Computed values

Sn₂Cu₃Ag₃ (Pm, no. 6), Cd at the Ag position (site 1 of 3), 8.33% Cd-doped
functional: DFT-PBEsol
DOS within ~0.4 eV of EF: 0.256 states/eV per atom

Mg2Y4Ge3Sb (Amm2)
functional: r2SCAN+rVV10
DOS within ~0.4 eV of EF: 0.300 states/eV per atom